Calculated properties

rev-vdW-DF2 gives lead chloroiodide (Pnma) a density of 6.76 g/cm³ and an energy above competing phases of -2 meV/atom.
DFT-r2SCAN gives BaPbMn2O6 (P63/mmc) a density of 7.44 g/cm³, an energy above competing phases of 33 meV/atom and a cohesive energy of 5.00 eV/atom.
In the lab, RuP4 (P21/c) shows a density of 4.86 g/cm³ (r (CdP4 type), 298 K, X-ray density). DFT-PBE gives alpha-ruthenium tetraphosphide (P2$_{1}$/c) a density of 4.78 g/cm³, an energy above competing phases of 17 meV/atom and a cohesive energy of 4.59 eV/atom.
r2SCAN+rVV10 predicts that ZrRb$_{2}$Br$_{6}$ (I4/m) has a density of 4.13 g/cm³, an energy above competing phases of -78 meV/atom and a cohesive energy of 3.70 eV/atom.
DFT-PBE gives Hf7O11N2 (P1) a density of 10.31 g/cm³, an energy above competing phases of 66 meV/atom and a cohesive energy of 7.57 eV/atom.
DFT-r2SCAN gives LiCsTe$_{2}$ (I4/mcm) a density of 4.10 g/cm³, an energy above competing phases of 80 meV/atom and a cohesive energy of 2.64 eV/atom.
DFT-r2SCAN gives Cr$_{5}$Mg$_{2}$S$_{7}$ (Cm) a density of 3.73 g/cm³, an energy above competing phases of 69 meV/atom, a cohesive energy of 4.02 eV/atom and a states at Fermi level of 0.18 per eV per atom.
In experiments on BaFe2O4 (Cmc21), the density is 4.806 g/cm³ (orthorhombic, X-ray density, XRD Rietveld refinement). DFT-r2SCAN predicts that barium monoferrite (Cmc2$_{1}$) has a density of 4.83 g/cm³, an energy above competing phases of -55 meV/atom and a cohesive energy of 5.43 eV/atom.
DFT-PBE predicts that CoLaGe (I4$_{1}$md) has a density of 7.10 g/cm³, an energy above competing phases of 57 meV/atom, a cohesive energy of 4.88 eV/atom and a states at Fermi level of 0.69 per eV per atom.
DFT-r2SCAN gives Na$_{2}$N$_{4}$OC (R3m) a density of 1.91 g/cm³, an energy above competing phases of 134 meV/atom and a cohesive energy of 4.55 eV/atom.
DFT-r2SCAN gives VSi (Pnma) (nonmagnetic calculation) a density of 4.73 g/cm³, a cohesive energy of 4.89 eV/atom and a states at Fermi level of 0.81 per eV per atom.
Experimentally, CdP2 (Pna21) has a density of 4.19 g/cm³ (α, single crystal, directly measured density). DFT-r2SCAN predicts that alpha-cadmium diphosphide has a density of 4.12 g/cm³, an energy above competing phases of -45 meV/atom and a cohesive energy of 2.82 eV/atom.
DFT-PBE gives LiNa$_{5}$O$_{3}$ (C2/m) a density of 2.28 g/cm³ and a cohesive energy of 3.08 eV/atom.
DFT-r2SCAN predicts that MoNaF$_{4}$ (P2$_{1}$/c) has a density of 3.86 g/cm³, an energy above competing phases of 8 meV/atom and a cohesive energy of 4.45 eV/atom.
When NiF2 (P42/mnm) is measured, the density is 4.72 g/cm³ (pycnometry in benzene) and the cohesive energy is 4.26 eV per atom (heats of formation). DFT-PBE gives nickelous fluoride (R$\bar{3}$m) a density of 3.86 g/cm³, an energy above competing phases of 69 meV/atom and a cohesive energy of 4.00 eV/atom.
r2SCAN+rVV10 gives Fe2Se3S (P21) a density of 6.96 g/cm³, an energy above competing phases of 44 meV/atom and a cohesive energy of 3.86 eV/atom.